DFT results

Formula	Symmetry	Case	Theory	Average DOS within approximately ±0.2 eV of the Fermi level [states/eV per atom]	Strain energy [meV per atom]	Average in-plane stress (tensile positive) [GPa]
Ca2Mg3Pd2	C2/m	-1% biaxial strain in the (001) plane	HSE06	0.397	0.990	-0.711